Simulation summary

MgGe$_2$ (No. 166) / PBEsol / basal-plane resistivity scaling figure of merit (ρ$_{0λ}$): 23.25 10⁻¹⁶ Ω m² / ρ × λ parallel to the c axis: 12.10 10⁻¹⁶ Ω m²
PdAuZn (No. 107) / r2SCAN / basal-plane resistivity scaling figure of merit (ρ$_{0λ}$): 11.02 10⁻¹⁶ Ω m² / ρ × λ parallel to the c axis: 9.927 10⁻¹⁶ Ω m²
RuAl (No. 141), lattice fixed to that of RuPt / PBEsol / basal-plane resistivity scaling figure of merit (ρ$_{0λ}$): 8.260 10⁻¹⁶ Ω m² / ρ × λ parallel to the c axis: 9.902 10⁻¹⁶ Ω m²
Hf$_2$C (No. 166) / AM05 / basal-plane resistivity scaling figure of merit (ρ$_{0λ}$): 12.18 10⁻¹⁶ Ω m² / ρ × λ parallel to the c axis: 16.56 10⁻¹⁶ Ω m²
Hf$_2$GaAl$_3$ (No. 166) / PBEsol / basal-plane resistivity scaling figure of merit (ρ$_{0λ}$): 36.25 10⁻¹⁶ Ω m² / ρ × λ parallel to the c axis: 32.93 10⁻¹⁶ Ω m² / VRH Poisson's ratio: 0.196 / isotropic aggregate V$_P$: 5.484 km/s / polycrystalline transverse sound velocity: 3.372 km/s / θ$_D$^el: 433.4 K
Sc2AsO (R-3m) / r2SCAN / basal-plane resistivity scaling figure of merit (ρ$_{0λ}$): 15.67 10⁻¹⁶ Ω m² / ρ × λ parallel to the c axis: 12.45 10⁻¹⁶ Ω m²
LaCuRhGe$_2$ (No. 119) / PBEsol / basal-plane resistivity scaling figure of merit (ρ$_{0λ}$): 13.77 10⁻¹⁶ Ω m² / ρ × λ parallel to the c axis: 9.928 10⁻¹⁶ Ω m² / VRH Poisson's ratio: 0.346 / isotropic aggregate V$_P$: 4.548 km/s / polycrystalline transverse sound velocity: 2.207 km/s / θ$_D$^el: 281.5 K
LaRh$_2$NiB (No. 123) / PBEsol / basal-plane resistivity scaling figure of merit (ρ$_{0λ}$): 33.19 10⁻¹⁶ Ω m² / ρ × λ parallel to the c axis: 58.83 10⁻¹⁶ Ω m² / VRH Poisson's ratio: 0.345 / isotropic aggregate V$_P$: 5.182 km/s / polycrystalline transverse sound velocity: 2.518 km/s / θ$_D$^el: 345.6 K
Sr$_2$Rh$_3$Al (No. 166) / PBEsol / basal-plane resistivity scaling figure of merit (ρ$_{0λ}$): 17.62 10⁻¹⁶ Ω m² / ρ × λ parallel to the c axis: 17.84 10⁻¹⁶ Ω m² / VRH Poisson's ratio: 0.322 / isotropic aggregate V$_P$: 4.603 km/s / polycrystalline transverse sound velocity: 2.358 km/s / θ$_D$^el: 296.1 K
CuGaAl (No. 129) / PBEsol / basal-plane resistivity scaling figure of merit (ρ$_{0λ}$): 8.974 10⁻¹⁶ Ω m² / ρ × λ parallel to the c axis: 9.953 10⁻¹⁶ Ω m² / VRH Poisson's ratio: 0.284 / isotropic aggregate V$_P$: 5.391 km/s / polycrystalline transverse sound velocity: 2.961 km/s / θ$_D$^el: 393.0 K
WRu$_2$Ge (No. 123) / LDA / basal-plane resistivity scaling figure of merit (ρ$_{0λ}$): 6.614 10⁻¹⁶ Ω m² / ρ × λ parallel to the c axis: 10.91 10⁻¹⁶ Ω m²
MgCd2Sn (P4/mmm) / PBEsol / basal-plane resistivity scaling figure of merit (ρ$_{0λ}$): 9.376 10⁻¹⁶ Ω m² / ρ × λ parallel to the c axis: 7.399 10⁻¹⁶ Ω m² / VRH Poisson's ratio: 0.389 / isotropic aggregate V$_P$: 3.208 km/s / polycrystalline transverse sound velocity: 1.366 km/s / θ$_D$^el: 163.8 K